Calculated properties

trigonal Sc<sub>2</sub>MnRh<sub>3</sub> (P-3m1), (11-20) facet, thickness t = 8.8 Å by AM05 (remark: doubtful: it includes the strain energy of another functional's geometry) → surface energy σ 2.04 J/m^2
triclinic Pb<sub>3</sub>Se<sub>2</sub>Br<sub>2</sub> (P-1) by r2SCAN → mean atomic volume 35.1 Å³/atom
monoclinic ordered Si<sub>2</sub>Se<sub>0.25</sub>S<sub>0.75</sub> (Cm) by r2SCAN+rVV10 → Hill-averaged shear modulus G<sub>H</sub> 28.92 GPa, Young's modulus E in the Hill approximation 69.92 GPa, enthalpy of mixing ΔH<sub>mix</sub> from the Cmcm end members Si<sub>2</sub>Se and Si<sub>2</sub>S 0.279 meV/atom, Poisson's ratio (Hill) 0.209
rhombohedral Zr<sub>3</sub>VN<sub>4</sub> (R-3m), Ti<sub>V</sub>, sublattice concentration 1/4 by r2SCAN → average DOS within approximately ±0.4 eV of the Fermi level 0.360 states/eV per atom, spin polarization near the Fermi level 13.77 %
tetragonal GdFe<sub>2</sub>B<sub>2</sub> (I4/mmm), (101) facet, thickness t = 10.0 Å by HSE06 (remark: doubtful) → electron work function 4.77 eV
tetragonal Mg<sub>4</sub>Ag<sub>3</sub>In (P4/mmm), neutral V<sub>In</sub>, calculated in a cell of 64 atoms by r2SCAN → mean radial shift ⟨Δr⟩ of the defect's first neighbours (negative if inward) -0.081 Å, largest displacement of a host atom 0.198 Å
FrAgS (Cmcm) by PBEsol → bulk modulus 10 GPa
rhombohedral Mg<sub>3</sub>Rh<sub>3</sub>In (R-3m), neutral In<sub>i</sub>, calculated in a cell of 28 atoms by PBEsol → average DOS within approximately ±0.4 eV of the Fermi level 0.280 states/eV per atom